PrP3O9·3H2O (P-6): theory against experiment

### Density
| source | value | notes |
|---|---|---|
| r²SCAN | 3.03 g/cm³ | calculated |
| measured | 2.988 g/cm³ | calculated from measured unit cell, X-ray |